DFT results

Q: What does RPBE give for interstitial N at the Σ11 (113)[1-10] symmetric tilt grain boundary in L12 Al3Sc (0.9 solute atoms per nm²) (remark: not checked against measurements)?
A: The segregation energy from the same sort of site in bulk Al3Sc (negative if bound) (most stable site) is -0.57 eV.